Computed values

amorphous indium-gallium oxide (1:1 In:Ga), O atom (bonded to 2 In and 1 Ga; 3.08 Å from the defect) at an O vacancy holding two H (charge 0; as two H on metals; the missing O was bonded to 2 In and 2 Ga; nearest metals Ga at 2.2 Å, Ga at 2.2 Å, In at 2.3 Å, In at 2.8 Å and In at 3.4 Å); HSE06 on r2SCAN geometries (remark: such values missed their lab check; a learned potential made the glass); C_Q(¹⁷O) 6.13 MHz
amorphous oxide with a metal composition of In:Ga:Zn = 5:1:3, O atom (bonded to 3 In and 1 Zn; to 2 In and 1 Zn without the defect; 2.77 Å from the defect) at an O vacancy holding one H (charge +1; as H on metal; the missing O was bonded to 2 In and 2 Zn; nearest metals In at 1.9 Å, Zn at 2.0 Å, Zn at 2.4 Å, In at 2.6 Å and Ga at 3.5 Å); LAK on r2SCAN geometries (remark: such values missed their lab check; a learned potential made the glass); C_Q(¹⁷O) 1.87 MHz
amorphous In-Zn oxide (In:Zn = 1:1), O atom (bonded to 1 In and 2 Zn at 1.93 to 2.07 Å), defect-free, quenched sample 7; r2SCAN with semicore states (remark: such values missed their lab check; a learned potential made the glass); C_Q(¹⁷O) 5.25 MHz
amorphous oxide with a metal composition of In:Ga:Zn = 1:1:4, O atom (bonded to 2 In and 1 Zn; to 2 In and 2 Zn without the defect; 2.67 Å from the defect) at an O vacancy holding two H (charge +2; as one H on metal and a hydroxyl; the missing O was bonded to 1 In, 1 Ga and 2 Zn; nearest metals Ga at 1.9 Å, Zn at 2.0 Å, In at 2.6 Å, Ga at 3.3 Å and Zn at 3.5 Å); HSE06 on r2SCAN geometries (remark: such values missed their lab check; a learned potential made the glass; the structure isn't a minimum in HSE06); C_Q(¹⁷O) 5.55 MHz
amorphous Ga-Zn oxide (Ga:Zn = 1:5), O atom (bonded to 1 Ga and 3 Zn at 1.84 to 2.04 Å), defect-free, quenched sample 5; r2SCAN with semicore states (remark: such values missed their lab check; a learned potential made the glass); C_Q(¹⁷O) 3.07 MHz
amorphous indium-gallium oxide (2:1 In:Ga), O atom (bonded to 3 In and 1 Ga at 1.98 to 2.14 Å), quenched sample no. 8, free of defects; LAK on r2SCAN geometries (remark: such values missed their lab check; a learned potential made the glass); C_Q(¹⁷O) 1.76 MHz
amorphous oxide with a metal composition of In:Ga:Zn = 10:1:1, O atom (neighbours In at 2.07 Å (which has 5 O), In at 2.18 Å (6 O), In at 2.18 Å (6 O); 1.93 Å from the defect) at an O vacancy (charge +2; the missing O was bonded to 4 In; nearest metals In at 2.1 Å, In at 2.2 Å, In at 2.5 Å, In at 2.7 Å and In at 3.0 Å); r²SCAN (remark: such values missed their lab check; a learned potential made the glass; includes a lasting rearrangement of the glass); C_Q(¹⁷O) 4.22 MHz; asymmetry parameter of the nuclear quadrupole interaction 0.37
In2O3 (amorphous), O atom (bonded to 4 In at 2.10 to 2.19 Å), quenched sample no. 7, free of defects; LAK on r2SCAN geometries (remark: such values missed their lab check; a learned potential made the glass); C_Q(¹⁷O) -1.51 MHz